Q: What does PET-MAD-S 1.6 (machine-learned potential) give for Cs<sub>3</sub>Cl<sub>2</sub>Br in Immm (-3.6% uniaxial strain along [100], other dimensions held)?
A: The E(ε) − E(0) is 4.059 meV atom⁻¹ and the σ<sub>uniaxial</sub> (tensile > 0) is -0.833 GPa.

Task: estimate the SevenNet-l3i5 (machine-learned potential) result for VMoN2 in P-3m1 (+3% uniaxial strain along [0001]).
Answer: E(ε) − E(0) 18.45 meV atom⁻¹ and σ<sub>uniaxial</sub> (tensile > 0) 20.40 GPa

Q: What does PBE give for Ti4AlN3 in P63/mmc (+2.4% uniaxial strain along [11-20], other dimensions held)?
A: The E(ε) − E(0) is 7.433 meV atom⁻¹ and the σ<sub>uniaxial</sub> (tensile > 0) is 8.862 GPa.

Task: estimate the MACE-MPA-0+D3(BJ) (machine-learned potential) result for Hg<sub>6</sub>S<sub>2</sub>SeTe<sub>3</sub> in Cm (-1% biaxial strain in the (001) plane).
Answer: E(ε) − E(0) 0.808 meV atom⁻¹ and average in-plane stress (σ<sub>xx</sub> + σ<sub>yy</sub>)/2 (tensile > 0) -0.416 GPa

Q: What does PET-MAD-S 1.6 (machine-learned potential) give for Hf<sub>3</sub>Ti<sub>2</sub>NbN<sub>6</sub> in Amm2 (+4.5% uniaxial strain along [100], other dimensions held)?
A: The E(ε) − E(0) is 31.20 meV atom⁻¹ and the σ<sub>uniaxial</sub> (tensile > 0) is 18.62 GPa.

Q: What does SevenNet-l3i5 (machine-learned potential) give for a 2D sheet of HfZrSiGeTe<sub>8</sub> (+2% uniaxial strain along a shortest lattice vector, other dimensions held)?
A: The E(ε) − E(0) is 1.680 meV atom⁻¹ and the uniaxial membrane stress (negative in compression) is 0.722 N/m.

Q: What does PET-OMAD-S (machine-learned potential) give for CdHg2Te3 in C2 (-0.75% uniaxial strain along [100])?
A: The E(ε) − E(0) is 0.174 meV atom⁻¹ and the σ<sub>uniaxial</sub> (tensile > 0) is -0.244 GPa.

Q: What does PBEsol give for Ba2ZrTiO6 in P4/mmm (+0.8% uniaxial strain along [001])?
A: The E(ε) − E(0) is 0.695 meV atom⁻¹ and the σ<sub>uniaxial</sub> (tensile > 0) is 2.140 GPa.

Task: estimate the PBEsol result for SnSi3C4 in P-43m (+1% uniaxial strain along [111]).
Answer: E(ε) − E(0) 1.511 meV atom⁻¹ and σ<sub>uniaxial</sub> (tensile > 0) 4.246 GPa

Task: estimate the PET-OMAD-S (machine-learned potential) result for Pb<sub>3</sub>CdSSe<sub>3</sub> in R3m (+2% biaxial strain in the (0001) plane).
Answer: E(ε) − E(0) 4.222 meV atom⁻¹ and average in-plane stress (σ<sub>xx</sub> + σ<sub>yy</sub>)/2 (tensile > 0) 1.265 GPa

Q: What does SevenNet-0 (machine-learned potential) give for CoNi<sub>3</sub>Si<sub>8</sub> in Pm-3m (-0.8% biaxial strain in the (110) plane)?
A: The E(ε) − E(0) is 0.618 meV atom⁻¹ and the average in-plane stress (σ<sub>xx</sub> + σ<sub>yy</sub>)/2 (tensile > 0) is -0.972 GPa.

Q: What does PET-OMAD-S (machine-learned potential) give for Hf<sub>3</sub>C<sub>2</sub>N in C2/m (+0.75% biaxial strain in the (010) plane)?
A: The E(ε) − E(0) is 2.082 meV atom⁻¹ and the average in-plane stress (σ<sub>xx</sub> + σ<sub>yy</sub>)/2 (tensile > 0) is 3.722 GPa.